Computed values

Q: What does r²SCAN give for K9Na3HgBe5F24 (R3)?
A: The net magnetic moment is 0.00 μB per atom.

Q: What does r2SCAN+U give for W$_{2}$FeO$_{6}$ (P$\bar{1}$, #2)?
A: The net magnetic moment is 0.22 μB per atom.

Q: What does r²SCAN give for AuYTe$_{2}$ (P$\bar{4}$2$_{1}$m, #113)?
A: The net magnetic moment is 0.00 μB per atom.

Task: estimate the r²SCAN result for Tc$_{2}$AcLaO$_{10}$ (P$\bar{4}$m2, #115).
Answer: net magnetic moment 0.00 μB per atom

Task: estimate the r2SCAN+rVV10 result for SiAs$_{4}$S$_{4}$ (I$\bar{4}$, #82).
Answer: net magnetic moment 0.00 μB per atom

Task: estimate the r²SCAN result for Sc4MgPdAu9 (I4).
Answer: net magnetic moment 0.00 μB per atom

Task: estimate the r²SCAN result for Y2ThRu6 (C2/c).
Answer: net magnetic moment 0.00 μB per atom

Q: What does r2SCAN+rVV10 give for Re$_{2}$GaSe$_{5}$ (P$\bar{1}$, #2)?
A: The net magnetic moment is 0.00 μB per atom.

Q: What does r²SCAN give for Os$_{2}$BaP$_{2}$ (I4/mmm, #139)?
A: The net magnetic moment is 0.00 μB per atom.

Q: What does r2SCAN+rVV10 give for In$_{3}$GeO$_{6}$ (Ia$\bar{3}$, #206)?
A: The net magnetic moment is 0.00 μB per atom.

Q: What does r²SCAN give for scandium(III) oxide (Amm2, #38)?
A: The net magnetic moment is 0.00 μB per atom.

Task: estimate the r²SCAN result for PbMg(TeO3)2 (P212121).
Answer: net magnetic moment 0.00 μB per atom

Task: estimate the r2SCAN+rVV10 result for SrAs$_{2}$ (P2$_{1}$/c, #14).
Answer: net magnetic moment 0.00 μB per atom

Q: What does r²SCAN give for BeY$_{2}$Si$_{3}$ (P6/mmm, #191)?
A: The net magnetic moment is 0.00 μB per atom.

Q: What does r²SCAN give for ordered Mg$_{0.25}$Zn$_{0.75}$S (P$\bar{4}$3m, #215)?
A: The net magnetic moment is 0.00 μB per atom.

Q: What does HSE give for magnesium selenate (Imma, #74)?
A: The net magnetic moment is 0.00 μB per atom.